Computed values

* Sb₂TaVO₈ [Cm, monoclinic]: DFT (PBEsol) (remark: doubtful: the cell and its end members may not have kept one structure) formation energy referenced to the Cmc21 phases of SbVO₄ and SbTaO₄ 7.922 meV atom⁻¹